Within DFT (r2SCAN), MgCuSn2SiAs5 (P1) is found to have a volume of 24.7 Å³ per atom.
Within DFT (r2SCAN), NiV9O15 (P-1) is found to have a formation energy of -2.54 eV per atom.
CoSi4 (I4/mmm) was studied in DFT (r2SCAN), where its volume equals 13.9 Å³ per atom.
Nb5Si3P (P6_3/mcm) was studied in DFT (r2SCAN), where its shear modulus equals 89 GPa and its Young's modulus equals 231 GPa.
Within DFT (r2SCAN), AcAl2 (P6/mmm) is found to have a root-mean-square Fermi velocity of 5.26 10⁵ m/s, a plasma frequency along a of 3.89 eV, a plasma frequency along b of 3.89 eV and a plasma frequency along c of 3.33 eV.
ZrNi6In2Ga4 (P6/mmm) was studied in r²SCAN+rVV10, where its bulk modulus equals 154 GPa.
Within DFT (r2SCAN), Ga27AsN26 (F-43m) is found to have a net magnetic moment of 0.00 μB per atom.
Sc3Zr6Al2Ge6Te (Pmmn) was studied in r²SCAN+rVV10, where its net magnetic moment equals 0.00 μB per atom.
Within DFT (r2SCAN), Ni2PdTe2 (P2_1/m) is found to have a formation energy of -0.21 eV per atom.
Within DFT (r2SCAN), BaLa2Co5NiSi6 (I-4m2) is found to have a bulk modulus of 91 GPa.
Within DFT (r2SCAN), B2 RuAl is found to have a spin polarisation of the current, negative for the minority spin of 0.00 %, a lowest plasma frequency of any direction of 8.03 eV, a highest plasma frequency of any direction of 8.03 eV, a resistivity times mean free path of 5.6 10⁻¹⁶ Ω m², a resistivity times mean free path, along the best axis of 5.6 10⁻¹⁶ Ω m² and a resistivity times mean free path, along the worst axis of 5.6 10⁻¹⁶ Ω m².
Within DFT (r2SCAN), BaSrGe (Pnma) is found to have a net magnetic moment of 0.00 μB per atom.
NaCa3GeSe3 (I-43m) was studied in DFT (r2SCAN), where its shear modulus equals 22 GPa and its Young's modulus equals 55 GPa.
Within r²SCAN+U, Sr2CoWO6 (P21/c) is found to have a computed band gap of 2.65 eV.
Within hybrid DFT (HSE06), PbZrO3 (P2_1/c) is found to have a computed band gap of 3.72 eV.
Within r²SCAN+D4, the neutral N vacancy (V_N) in Li2ZrN2 (P-3m1) is found to have a change of the net moment by a vacancy of 0.00 μB.